Simulation summary

When c-C(CH3)CCCHCH(O)/Ir(100) is calculated with rev-vdW-DF2 (remark: this method missed its lab check), the formation energy (against CH4(g), H2O(g) and H2(g)) is 5.82 eV. We ran optB88-vdW//rev-vdW-DF2 on c-CCH(O)CH2CH2CCHCHCH2/Rh(100) (remark: the same calculation in rev-vdW-DF2 missed its lab check) and found that its formation energy (against H2O(g), CH4(g) and H2(g)) is 6.50 eV.